Simulation summary

Within PBEsol on HSE06 geometries, an O vacancy (charge 0; 2.8 Å into the amorphous Al2O3 from the interface; nearest its centre are Al at 1.6 Å, Al at 1.7 Å and Al at 2.2 Å) in a stack of (001)Si/Al2O3 structure (remark: atoms' shifts narrowly missed their lab check; one small model of the interface) is found to have a change in O 1s binding energy on introducing the defect (initial-state model, single atom, lower in value of 2 kinds of site 2.9 Å from the defect centre) of -0.07 eV, a defect-induced O 1s XPS binding energy shift in the initial-state approximation for the one atom of the higher-valued of 2 types located 2.9 Å from the center of the defect of 0.03 eV, a change in initial-state O 1s binding energy caused by the defect at one atom 3.1 Å from its centre of -0.13 eV, a change in initial-state Al 2p binding energy caused by the defect at one atom 3.1 Å from its centre of 0.12 eV, a change in initial-state O 1s binding energy caused by the defect at one atom 3.2 Å from its centre of -0.02 eV and an initial-state contribution to the defect-induced O 1s binding-energy shift ΔEB of an individual atom 3.3 Å from the defect center (algebraically 3rd highest of 3 distinct shifts at that distance) of -0.17 eV. Interstitial H (charge -1; 4.5 Å into the monoclinic HfO2 from the interface; nearest its centre are H at 0.0 Å, Hf at 2.0 Å and O at 2.1 Å) in a stack of m-phase HfO2(001) on an amorphous SiO2 layer was studied in PBEsol on HSE06 geometries (remark: atoms' shifts narrowly missed their lab check; one small model of the interface), where its change in initial-state O 1s binding energy caused by the defect at one atom 2.5 Å from its centre equals -0.10 eV, its change in initial-state O 1s binding energy caused by the defect at one atom 2.7 Å from its centre equals -0.17 eV, its change in initial-state O 1s binding energy caused by the defect at one atom 3.0 Å from its centre equals -0.16 eV, its change in initial-state Hf 4f binding energy caused by the defect at one atom 3.0 Å from its centre equals -0.19 eV, its defect-induced initial-state Hf 4f binding-energy shift averaged over 2 atoms 3.2 Å from the defect center equals -0.17 eV and its change in initial-state O 1s binding energy caused by the defect at one atom 3.7 Å from its centre equals -0.27 eV. An O vacancy with added F (charge +1; at the SiO2/HfO2 interface nearest the channel's upper face; nearest its centre are F at 0.0 Å, Si at 1.7 Å and O at 2.5 Å) in a stack of Si(001)-supported HfO2/SiO2 containing La dopants was studied in PBEsol on HSE06 geometries (remark: atoms' shifts narrowly missed their lab check; one small model of the interface), where its defect-induced initial-state O 1s binding-energy shift averaged over 2 atoms 3.0 Å from the defect center equals 0.16 eV, its change in O 1s binding energy on introducing the defect (initial-state model, single atom, lower in value of 2 kinds of site 3.5 Å from the defect centre) equals 0.19 eV, its defect-induced O 1s XPS binding energy shift in the initial-state approximation for the one atom of the higher-valued of 2 types located 3.5 Å from the center of the defect equals 0.27 eV, its change in initial-state Si 2p binding energy caused by the defect at one atom 3.5 Å from its centre equals 0.24 eV, its change in initial-state Si 2p binding energy caused by the defect at one atom 3.7 Å from its centre equals 0.21 eV and its defect-induced initial-state O 1s binding-energy shift averaged over 2 atoms 3.7 Å from the defect center (lower-valued of 2 site types at that distance) equals 0.23 eV. Within PBEsol on HSE06 geometries, interstitial H (charge +1; 6.8 Å into the amorphous InGaZnO4 from the interface; nearest its centre are H at 0.0 Å, O at 1.0 Å and O at 2.1 Å) in a stack of amorphous HfO2 film on amorphous InGaZnO4 (remark: atoms' shifts narrowly missed their lab check; one small model of the interface) is found to have a defect-induced O 1s XPS binding energy shift in the initial-state approximation for the one atom of the higher-valued of 2 types located 2.8 Å from the center of the defect of 0.13 eV, a change in initial-state O 1s binding energy caused by the defect at one atom 2.9 Å from its centre of 0.32 eV, a change in initial-state Ga 2p binding energy caused by the defect at one atom 2.9 Å from its centre of 0.10 eV, a change in initial-state In 3d binding energy caused by the defect at one atom 3.2 Å from its centre of 0.08 eV, a change in initial-state Ga 2p binding energy caused by the defect at one atom 3.3 Å from its centre of 0.41 eV and a change in initial-state Zn 2p binding energy caused by the defect at one atom 3.4 Å from its centre of 0.08 eV. Within PBEsol on HSE06 geometries, a Si dangling bond (backed by three O) with added Br (charge 0; 2.9 Å into the amorphous SiO2 from the interface; nearest its centre are Br at 1.1 Å, Si at 1.1 Å and O at 2.2 Å) in a stack of (001)Si/SiO2 structure (remark: atoms' shifts narrowly missed their lab check; one small model of the interface) is found to have a change in initial-state O 1s binding energy caused by the defect at one atom 3.7 Å from its centre of 0.04 eV, a defect-induced initial-state Si 2p binding-energy shift averaged over 2 atoms 3.8 Å from the defect center of 0.10 eV, a change in initial-state O 1s binding energy caused by the defect at one atom 3.9 Å from its centre of -0.11 eV, a change in initial-state O 1s binding energy caused by the defect at one atom 4.4 Å from its centre of 0.08 eV, a change in O 1s binding energy on introducing the defect (initial-state model, single atom, lower in value of 2 kinds of site 4.5 Å from the defect centre) of 0.02 eV and a defect-induced O 1s XPS binding energy shift in the initial-state approximation for the one atom of the higher-valued of 2 types located 4.5 Å from the center of the defect of 0.08 eV. An O vacancy (charge +2; at the interface; nearest its centre are O at 1.2 Å, O at 2.2 Å and Hf at 2.2 Å) in a stack of o-phase Hf0.5Zr0.5O2(100) on an amorphous Al2O3 layer was studied in PBEsol on HSE06 geometries (remark: atoms' shifts narrowly missed their lab check; one small model of the interface; the alloy is an ordered stand-in), where its change in initial-state O 1s binding energy caused by the defect at one atom 1.2 Å from its centre equals 0.50 eV, its change in initial-state O 1s binding energy caused by the defect at one atom 2.2 Å from its centre equals 0.73 eV, its change in initial-state Hf 4f binding energy caused by the defect at one atom 2.2 Å from its centre equals 0.76 eV, its change in initial-state Al 2p binding energy caused by the defect at one atom 2.3 Å from its centre equals 0.57 eV, its change in initial-state Zr 3d binding energy caused by the defect at one atom 2.4 Å from its centre equals 0.05 eV and its change in initial-state Al 2p binding energy caused by the defect at one atom 2.4 Å from its centre equals 0.55 eV. An O vacancy with added 2 F (charge 0; 0.9 Å into the amorphous Al2O3 from the interface; nearest its centre are F at 0.9 Å, F at 1.3 Å and Al at 1.6 Å) in a stack of amorphous Al2O3 film on a β-Ga2O3(-201) substrate was studied in PBEsol on HSE06 geometries (remark: atoms' shifts narrowly missed their lab check; one small model of the interface; the glass has partly ordered), where its change in O 1s binding energy on introducing the defect (initial-state model, single atom, lower in value of 2 kinds of site 3.3 Å from the defect centre) equals -0.31 eV, its defect-induced O 1s XPS binding energy shift in the initial-state approximation for the one atom of the higher-valued of 2 types located 3.3 Å from the center of the defect equals -0.12 eV, its change in initial-state Ga 2p binding energy caused by the defect at one atom 3.5 Å from its centre equals 0.01 eV, its change in initial-state O 1s binding energy caused by the defect at one atom 3.7 Å from its centre equals -0.06 eV and its change in initial-state Al 2p binding energy caused by the defect at one atom 4.0 Å from its centre equals -0.26 eV. A regular C-C bond with added F (charge +1; 0.2 Å into the 4H-SiC from the interface at the Si face (0001) of 4H-SiC; nearest its centre are C at 1.0 Å, C at 1.6 Å and C at 1.9 Å) in a stack of SiO2 on the polar faces of 4H-SiC (model 4) was studied in PBEsol on HSE06 geometries (remark: atoms' shifts narrowly missed their lab check; one small model of the interface; the passivant doesn't stay bonded at the defect; a bond of the stack has broken; the named bond stays whole, and another breaks), where its change in initial-state O 1s binding energy caused by the defect at one atom 3.5 Å from its centre equals 0.34 eV, its change in O 1s binding energy on introducing the defect (initial-state model, single atom, lower in value of 2 kinds of site 3.6 Å from the defect centre) equals 0.14 eV, its defect-induced O 1s XPS binding energy shift in the initial-state approximation for the one atom of the higher-valued of 2 types located 3.6 Å from the center of the defect equals 0.41 eV, its change in initial-state C 1s binding energy caused by the defect at one atom 3.7 Å from its centre equals 0.57 eV, its change in initial-state Si 2p binding energy caused by the defect at one atom 3.7 Å from its centre equals 0.80 eV and its change in initial-state O 1s binding energy caused by the defect at one atom 4.0 Å from its centre equals 0.15 eV.